Computed values

[r²SCAN] V_O defect in the vicinity of the interface between HfO2/SiO2 and Si0.5Ge0.5(001) coherently strained to Si, 0.3 Å into the Si0.5Ge0.5 from interface 1, the upper (001) face of Si0.5Ge0.5 against SiO2, total charge 0, reaction: Si-Si + HF → Si-F + H-Si (remark: one path at one site in one model; an end point may not be fully relaxed; more than one step, with one saddle converged; the path dips below its start; only H's modes are counted; not checked against measurements): zero-point correction to the forward barrier (with hydrogen) = -0.161 eV, zero-point correction to the forward barrier (with deuterium) = -0.114 eV, zero-point correction to the reverse barrier (with hydrogen) = -0.071 eV, zero-point correction to the reverse barrier (with deuterium) = -0.051 eV, zero-point correction to the reaction energy (with hydrogen) = -0.090 eV, zero-point correction to the reaction energy (with deuterium) = -0.064 eV
[r2SCAN+rVV10] HfO2 (polar orthorhombic Pca2₁) doped with La on 12.5% of the cation sublattice and charge-balanced by vacancies on 3.12% of O sites, clamped to the polar phase's (111) plane at +2% biaxial strain, in its own lowest orientation, one quasi-random Hf28La4O62 cell (remark: the best-oriented polar phase is strongly distorted): mean Bader charge of La = 2.15 e, mean Bader charge of Hf = 2.72 e, mean Bader charge of O = -1.37 e
[r²SCAN] c-BN, Bi_B defect: unpaired electrons (charge +2) = 0.0, unpaired electrons (charge +1) = 1, unpaired electrons (charge 0) = 0.0, local moment on the Bi atom (charge +1, in its PAW sphere) = 0.10 μB
[r2SCAN + one-dimensional multiphonon theory with HSE06 coupling] monoclinic HfO2 [P21/c], interstitial H next to interstitial O, net spin 1 μB at charge -2 and 0 μB at charge -3, in a metastable form at charge -2 (remark: one charge is never the lowest (negative U); the pair isn't bound at some charges; the host also self-traps holes; other routes probably dominate; such values missed their lab check badly, and real capture can be far faster): direct multiphonon capture cross-section at 300 K (hole capture at charge -3) = 9.2e-16 cm²
[rev-vdW-DF2] bare Ir(111) surface, band of the symmetric Ir-N stretch of N bonded to two C and two Ir (mixed with the skeletal bend at Si bonded to three C and Ir; one mode per cell) at the reacting site before the step SiMe3* → SiMe2* + Me* (earlier: SiMe3(NMe2) dissociates at its bond to NMe2), 1.0 nm² cell (remark: such values missed their lab check in r2SCAN+rVV10): harmonic wavenumber = 306 cm-1
[r2SCAN+rVV10] Si52N56H16 model of Si-rich a-SiN:H with 13% hydrogen content, reaction Si-Si + NH3 → Si-NH2 + H-Si of one molecule with one Si-Si bond, mean over 3 typical bonds (remark: barely checked against measurements; the glass is a bond-switching model; probably about 0.2 eV too low, to judge by coupled cluster on molecules; many such bonds gave no path; at some sites a higher saddle may lie on the way): transition-state energy (relative to the free gas and the empty glass) = 2.48 eV
[r²SCAN] rhombohedral AlLaO3 [R-3c], Bi on the Al site, charge-state-specific ground-state geometry (remark: not checked against measurements): transition level above valence band (+2/0) = 2.21 eV
[RPBE on r2SCAN geometries] substitutional Ag on the Ti site in amorphous Ti42Si8N50, mean over sites (remark: not checked against measurements; a learned potential made the glass; only 2 sites gave a value; sites were chosen for an easy hop of the host's atom): binding energy to a neighbouring Ti vacancy (positive if they attract) = -0.23 eV
[r²SCAN] monoclinic ZrO2, Se_O defect, charge +2, on the O site with 3 Zr at 2.05 to 2.16 Å: Bader charge of O (one atom 3.6 Å from the defect's centre) = -1.36 e, Bader charge of Zr (one atom 3.9 Å from the defect's centre) = 2.67 e, Bader charge of O (one atom 4.3 Å from the defect's centre) = -1.34 e, Bader charge of O (one atom 4.6 Å from the defect's centre) = -1.33 e
[harmonic transition-state theory on r2SCAN+rVV10//rev-vdW-DF2] reaction Si2Cl6* → 2 SiCl3* on Ni/Si-terminated NiSi(111) precovered with 7.8 Ni per nm², 1.16 nm² cell (remark: the same calculation in rev-vdW-DF2 missed its lab check on clean surfaces' barriers; an adsorbed state may be short-lived; the path may rise further; only an estimate, as no saddle converged; may be too fast, as any rise to the separated fragments isn't counted): log10 of the forward rate constant in s⁻¹ (200 °C) = 13.0, log10 of the forward rate constant in s⁻¹ (300 °C) = 13.0, log10 of the forward rate constant in s⁻¹ (400 °C) = 12.9
[r²SCAN] HfC [Fm-3m], vacancy-mediated migration of indium, on C's site, paired with a vacancy of C, rich limits set by the pure elements or spontaneous vacancies, ignoring other compounds (remark: this method missed its lab check; diffusion in real samples may be far faster): activation energy of diffusion with equilibrium vacancies (Hf-rich) = 3.63 eV, activation energy of diffusion with equilibrium vacancies (C-rich) = 5.07 eV
[CCSD(T) with a fixed core hole on r2SCAN+rVV10 geometries] gaseous chlorine monofluoride (ClF), F atom (bonded to Cl), isolated molecule: core-level F 1s binding-energy shift (relative to F bonded to H in gaseous HF) = -0.08 eV
[RPBE] AlN [P63mc], ordered Te-for-N substitution (1 per 8 N sites), wurtzite structure, neutral Al8N7Te cell of symmetry P3m1, in tension along [0001], other stresses relaxed (remark: the structure may change to another form before the highest stress): true tensile stress (at 20.3% tensile strain) = 19.7 GPa, true tensile stress (at 21.6% tensile strain) = 18.4 GPa
[harmonic transition-state theory on rev-vdW-DF2] reaction Si2Cl6* → 2 SiCl3* on Co/Si-terminated CoSi(100) precovered with 0.6 iPr-dad per nm², 1.56 nm² cell, iPr-dad: 1,4-diisopropyl-1,4-diazabutadiene (remark: this method missed its lab check on clean surfaces' barriers; an adsorbed state may be short-lived; the saddle is mainly another motion than the bond's breaking; may be too fast, as any rise to the separated fragments isn't counted; further bonds break past the saddle): log10 of the forward rate constant in s⁻¹ (200 °C) = 11.6, log10 of the forward rate constant in s⁻¹ (300 °C) = 11.9, log10 of the forward rate constant in s⁻¹ (400 °C) = 12.1
[HSE06 on r2SCAN+rVV10 geometries] perovskite modification of NaTaO3, (111) film at -2% biaxial strain, space group P21/c (remark: not checked against measurements): theoretical band gap = 4.41 eV
[rev-vdW-DF2] HCOOH* → HCOO* + H* on Mo(321) already carrying 3.0 × 10¹⁴ (CH3)3CN/cm², 1.67 nm² cell (remark: this method missed its lab check on clean surfaces' barriers; the layer has a lower arrangement that the search missed; counts from the reactant's rearranged layer; the search may have missed a lower arrangement of the layer; any barrier to entering the layer is left out): energy of the transition state relative to the gas-phase reactant = -0.98 eV
[rev-vdW-DF2] elementary step CH3CH2I* → CH2CH2I* + H* on the Rh(111) surface precovered by 2.5 Me-amd nm⁻², 1.57 nm² cell, Me-amd: N,N'-dimethylacetamidinate (remark: this method missed its lab check on clean surfaces' barriers; a reactant or product has no intact minimum; the clean surface's cell may differ in width): energy of the transition state less that on the clean surface, both relative to the gas = 1.11 eV
[HSE06] monoclinic Ga2O3, Fe_Ga–Zn_Ga, charge +1, spin 3/2, on the Ga site with 4 O at a mean 1.84 Å and the Ga site with 6 O at a mean 2.00 Å, about C1 symmetry, nucleus: Ga with 6 O at 1.91 to 2.11 Å, 3.09 Å from the atom with the most spin (remark: the ground state is unsure; the isotropic part lacks core polarization): isotropic ⁶⁹Ga hyperfine coupling a = 8.49 MHz, axial ⁶⁹Ga hyperfine coupling b (A∥ = a + 2b) = 1.08 MHz
[harmonic transition-state theory on RPBE//rev-vdW-DF2] the reaction HF* → F* + H* on Al-terminated Al3Ta(110) precovered with 17.2 F per nm², 1.4 nm² cell (remark: the layer has a lower arrangement that the search missed; the surface itself rearranges; counts from the reactant's rearranged layer; the top may be too high, as its layer is in a higher form than the reactant's; may include a further rebuilding of the surface; the layer is metastable): log10 of the reaction probability per collision from the gas (300 °C, if the layer doesn't block it) = -14.9
[rev-vdW-DF2] atomic nitrogen adsorbed on ruthenium (10-15) with NH preadsorbed at 8.9 per nm², 1.35 nm² cell (remark: the layer rearranges into a higher form than its reference, and a lower one may exist): shortest bond from adsorbate N to surface Ru = 1.93 Å
[PBE0-D3(BJ)//ωB97X-D3(BJ)] intermediate of the proton-transfer (protolysis) reaction PtF6 + CH3SH → Pt(CH3S)F5 + HF in the gas phase, triplet, whose only reacting bonds are the old Pt-F and the new H-F (remark: not checked against measurements; strong spin-orbit coupling is left out): enthalpy at 298 K relative to the separated reactants = -238.0 kJ/mol
[HSE06 on r2SCAN geometries] amorphous Ga-Zn oxide (Ga:Zn = 1:5), O atom (bonded to 1 Ga and 3 Zn; 3.39 Å from the defect) at interstitial H (charge -1; as a hydroxyl; nearest metals Ga at 2.3 Å, Zn at 2.6 Å, Zn at 2.7 Å, Ga at 2.7 Å and Ga at 3.4 Å) (remark: such values missed their lab check; a learned potential made the glass; metals trap two of the electrons, and in HSE06 such forms are almost never as stable as charge +1): quadrupole coupling C_Q of ¹⁷O = 1.94 MHz
[LAK on r2SCAN geometries] gallium zinc oxide (amorphous, 5 Ga per 1 Zn), Ga atom (bonded to 4 O; 3.62 Å from the defect) at an O vacancy (charge +2; the missing O was bonded to 2 Ga and 1 Zn; nearest metals Ga at 1.8 Å, Zn at 2.4 Å, Ga at 2.5 Å, Ga at 3.2 Å and Ga at 3.5 Å) (remark: such values missed their lab check; a learned potential made the glass): quadrupole coupling C_Q of ⁷¹Ga = 24.1 MHz
[HSE06] wurtzite BeO [P63mc], interstitial Fe (remark: a lower state may be missing; a further charge may be stable; this method missed its lab check): lowest stable charge = -4 e